* amorphous phase of In-Ga-Zn-O with 1:3:2 cation stoichiometry, O atom (bonded to 1 Ga and 3 Zn; 2.87 Å from the defect) at interstitial H (charge -1; as a hydroxyl; nearest metals Ga at 2.4 Å, Zn at 2.5 Å, In at 2.6 Å, Zn at 2.8 Å and Zn at 2.8 Å): HSE06 on r²SCAN geometries (remark: such values missed their lab check; a learned potential made the glass; metals trap two of the electrons, and in HSE06 such forms are almost never as stable as charge +1) ¹⁷O C_Q 2.40 MHz
* bixbyite Sc2O3, K_i defect, in the lowest-lying minimum on its diffusion path: r2SCAN (remark: a rival form or path lies close; not checked against measurements) ΔV_rel (q = +1, EF = EV) 16.4 Å^3, relaxation volume ΔV_rel of the +1 charge state, Fermi energy at the conduction band edge 17.8 Å^3
* atomic O coadsorbed with Cp on Ru(10-15) (Cp preadsorbed at 1.8 per nm²), surface cell area 1.69 nm²: rev-vdW-DF2 net Bader charge of the adsorbate -0.86 e, work function shift upon adsorption 0.11 eV, harmonic ν_max of the adsorbate 541 cm^-1
* m-phase HfO2 (P21/c) with a titanium content of 6.25% of all cations, film constrained in plane to the (001) net of the polar phase, biaxially strained by +1%, own lowest-energy orientation, alloy modeled by one Hf30Ti2O64 SQS: PBEsol (remark: not checked against measurements) energy difference from the polar Pca2_1 film, E − E_film(Pca2_1) -59.7 meV per formula unit
* the aqueous cleavage of the Ti-N bond of Ti(OOH)(OH)2-NHTi(OH)3 (a cluster model of titanium nitride in peroxide) by acid hydrolysis with H3O⁺, 3 further explicit waters, etchant at 1 mol/L, hydrolysis: r²SCAN-D4/SMD//B3LYP-D4 (remark: this method missed its lab check; includes the metal's uptake of water; the metal may hold too few waters; forms with a further bridge, which can be much lower, were left out) G_rel of the reactant complex (RC) at 25 °C, with the infinitely separated reactants set to zero -24.2 kJ mol⁻¹, free energy change from the separate reactants to the Ti-N bond-breaking transition state at 25 °C -6.7 kJ mol⁻¹, Gibbs free energy of the product complex relative to the separated reactants at 25 °C -108.3 kJ mol⁻¹
* bare Co(0001), surface Co atom (bonded to 9 Co, and to Cl and W of the adsorbate; 0.2 Å above the adsorbate-free surface's top heavy atom; one of 3 alike) beside intact adsorbed WCl5, coverage 1.19 per nm²: PBEsol ΔSCF on r²SCAN+rVV10 geometries (remark: its lab check passed, but had no case like this; about the mean of a spin-split line) Co 2p3/2 relative binding energy (substrate line set to zero) -0.14 eV
* reactant complex of the gas-phase protolysis Nb((CH3)3CN)(N(CH3)2)3 + H2O2 → Nb((CH3)3CN)(N(CH3)2)2(OOH) + HN(CH3)2, singlet state: ωB97X-D3(BJ) Nb–N distance (bond broken in the reaction) 2.03 Å, MBO(Nb–N) for the bond broken during the reaction 0.74, H–O distance (bond broken in the reaction) 0.98 Å, MBO(H–O) for the bond broken during the reaction 0.93, Nb-O internuclear distance for the bond formed in going from reactants to products 3.41 Å, Nb-O MBO (bond formed on reaction) 0.16
* H_i near the interface of Al0.25Ga0.75As grown pseudomorphically on GaAs(001), 0.1 Å deep in GaAs (interface 1), coordination 1 As + 1 Ga in charge state +1, 1 Ga in charge state -1: HSE06 (remark: one site in one model) spin-only total magnetic moment of the supercell, charge state -1 0.00 Bohr magnetons, shortest interatomic distance from the H atom to a bonded neighbour, Ga, charge state -1 1.667 Å, q_IAO(H), charge state -1 -0.19 e
* reaction Cu(iPr-amd)* → Cu* + iPr-amd* on Al/Cu-terminated η2-CuAl(001) (axes b < c < a), iPr-amd: N,N'-diisopropylacetamidinate: harmonic transition-state theory on r²SCAN+rVV10//rev-vdW-DF2 (remark: the same calculation in rev-vdW-DF2 missed its lab check on barriers) lg(k_fwd/s⁻¹) at 200 °C 1.2, lg(k_fwd/s⁻¹) at 300 °C 3.2, lg(k_fwd/s⁻¹) at 400 °C 4.6, log10(k_rev/s⁻¹) at 300 °C, per site at unit coverages 3.1, log10 of the reaction probability per incident gas molecule at 300 °C 0.0
* Si₂Ge≡Ge• centre near the SiO2/relaxed Si0.25Ge0.75(001) interface, 0.9 Å into the Si0.25Ge0.75 from interface 1, total charge +1, reaction: Ge-H → bare Ge + H in a nearby bond: r2SCAN (remark: one path at one site in one model; an end point may not be fully relaxed; the products have a lower arrangement; the same calculation in HSE06 missed its lab check) final-state energy vs. neutral passivated site plus a hole at EV of Si0.25Ge0.75 2.30 eV
* bulk crystalline LiF in Fm-3m, etch reaction LiF(s) + THF(g) → LiF(THF)(g): rev-vdW-DF2//r²SCAN+rVV10 (remark: only r2SCAN+rVV10 has a lab check's verdict) energy change of the overall reaction per etched atom 1.88 eV
* luzonite Ga3AlAs4 in P-43m, cubic, Sr_Ga defect, chemically ordered alloy: HSE06 (remark: a lower state may be missing; not checked against measurements) E_ZPL (electron capture, initial charge 0) 1.23 eV, Franck–Condon shift for electron capture at charge 0 0.10 eV, luminescence band maximum for radiative capture of an electron by the defect with charge 0 1.12 eV, full width at half maximum of the emission band at 300 K for electron capture at charge 0 0.17 eV
* gaseous AsO2, name: arsenic dioxide: binary-encounter-Bethe (BEB) theory on G0W0 levels//ωB97X-D3(BJ) (remark: not checked against measurements) total ionisation cross section σ_ion for 12 eV electrons 0.0233 Å², total ionisation cross section σ_ion for 15 eV electrons 0.539 Å², total ionisation cross section σ_ion for 20 eV electrons 1.89 Å², total ionisation cross section σ_ion for 30 eV electrons 3.86 Å², total ionisation cross section σ_ion for 50 eV electrons 5.71 Å², total ionisation cross section σ_ion for 70 eV electrons 6.26 Å²
* hexagonal GaN, V_Ga–S_N complex, charge +1, spin 3/2, about C3v symmetry, nucleus: Ga with 4 N at 1.94 to 1.95 Å, 3.49 Å from the atom with the most spin, mean of 3 alike: DD-PBE0 on HSE06 geometries (remark: the ground state is unsure) e²qQ/h for ⁶⁹Ga 2.24 MHz, Voronoi spin population of the atom -0.001 electrons
* bixbyite Y2O3, H_i–Al_Y complex, charge 0, spin 1/2, on the Y site with 6 O at a mean 2.28 Å, about C1 symmetry, nucleus: O with 4 Y at 2.24 to 2.30 Å and 1 H at 2.45 Å, 2.45 Å from the atom with the most spin: r²SCAN on HSE06 geometries (remark: this charge is never the stable one) oxygen-17 quadrupole coupling constant (QCC) 1.02 MHz, Voronoi spin population of the atom 0.031 electrons
* Si0.5Ge0.5(100), with OH on each dimer's Si and H on its Ge, on alternate sides of the row, Zn atom (in C2H5Zn; bonded to C, and to O and Ge of the surface) of reacted ZnEt2 (split into C2H5Zn (on Ge and O) and C2H5 (on Si)), coverage 0.82 per nm²: r²SCAN on r²SCAN+rVV10 geometries (remark: one random arrangement of the alloy; other products may be lower) initial-state Bader charge of Zn (no core hole) 0.68 e, final-state partial charge on Zn from Bader analysis, including the charge of the core hole 1.07 e, Bader electrons gained by the adsorbate upon core-hole creation (overestimates the charge transfer) 0.43
* Ag in Fm-3m, cubic, under (110)[001] shear, all other stress components relaxed: PBEsol τ_true at shear strain γ = 1.4% 0.72 GPa, τ_true at shear strain γ = 3.5% 1.80 GPa, τ_true at shear strain γ = 7% 3.57 GPa, τ_true at shear strain γ = 10.5% 5.14 GPa, τ_true at shear strain γ = 14% 6.45 GPa
* hydroxylated α-cristobalite SiO2(101) (single silanols, 4.9 OH/nm²), band of the Mo-C stretch of C bonded to Mo and O (one mode per cell) at the reacting site after the step Mo(CO)6 → Mo(CO)5* + CO, cell area 1.6 nm²: r²SCAN+rVV10 (remark: such values missed their lab check in r2SCAN+rVV10; the product may have lower forms) ω_harm 485 cm^-1, harmonic frequency with H replaced by D 485 cm^-1
* amorphous phase of In-Ga-Zn-O with 1:1:2 cation stoichiometry, Ga atom (bonded to 4 O; 3.51 Å from the defect) at interstitial H (charge -1; as H on metal; nearest metals Ga at 1.7 Å, Zn at 1.8 Å, Zn at 2.3 Å, Ga at 2.4 Å and Ga at 3.5 Å): r2SCAN (remark: not checked against measurements; a learned potential made the glass; usually not the lowest form at this charge; without the cell's charged background, about 0.2 eV higher per unit of positive charge; with the core hole its sign may differ) initial-state contribution to the Ga 1s binding energy shift from the average over Ga atoms in the defect-free film -0.48 eV, initial-state contribution to the Ga 1s binding energy shift, referenced to the same atom with no defect present -0.02 eV
* Ti2N in P42/mnm, tetragonal, iodine trapped by the nitrogen vacancy, I coordinated by 8 Ti + 3 N, Ti host atoms displaced from ideal positions, incl. vacancy formation energy, references: gaseous I2 for I, pure N for the removed atom: RPBE on rescaled r²SCAN geometries (remark: not checked against measurements) dissolution energy neglecting zero-point vibrations 9.51 eV, solution energy including r2SCAN zero-point energy 9.54 eV
* reaction Cu(hfac)(cod)(g) → Cu(s) + 41/4 C(s) + CO2(g) + 7/4 CH4(g) + 6 HF(g), cod: 1,5-cyclooctadiene, hfac: hexafluoroacetylacetonate: rev-vdW-DF2 (remark: this method missed its lab check, putting depositions too far uphill) ZPE-uncorrected reaction energy (electronic energies only) -5.87 eV, ΔG at 200 °C with each gas at 1 bar -11.42 eV, ΔG at 300 °C with each gas at 1 bar -12.47 eV, ΔG at 400 °C with each gas at 1 bar -13.51 eV
* pristine Al(100) after an uptake of 6.3 O atoms nm⁻², recoil ejection of O from the surface, 11.14 eV O recoil perpendicular to and away from the surface, outermost site, 3 O–Al surface bonds, cell area 1.27 nm², 0 K, one run: r²SCAN molecular dynamics O kinetic energy perpendicular to the surface at 4.72 fs 9.98 eV, O kinetic energy perpendicular to the surface at 9.95 fs 7.27 eV, O kinetic energy perpendicular to the surface at 15.13 fs 4.95 eV, O kinetic energy perpendicular to the surface at 22.81 fs 3.18 eV, O kinetic energy perpendicular to the surface at 32.21 fs 2.23 eV, O kinetic energy perpendicular to the surface at 41.24 fs 1.76 eV
* ML WSe2 atop polar ML CuBiP2Se6, 2×2 cell on a 1×1 polar layer, mismatch taken up by the polar layer, as its dipole flips from pointing away from WSe2 to pointing at it: rev-vdW-DF2 (remark: not checked against measurements) variation of the out-of-plane electrostatic potential step Δφ (upper vacuum minus lower vacuum) 0.638 V, change in the interlayer electrostatic potential offset (mean over WSe2 atoms minus mean over polar-layer atoms) 0.339 V
* ferroelectric LiNbO3 in R3c, Rh on Nb's site: r²SCAN with HSE06 band edges (remark: less sure for a partly filled d or f shell; a lower state may be missing; the host's gap is unsure) (3-/2-) defect level above the top of the valence band 4.44 eV, (3-/2-) defect level below the bottom of the conduction band 0.59 eV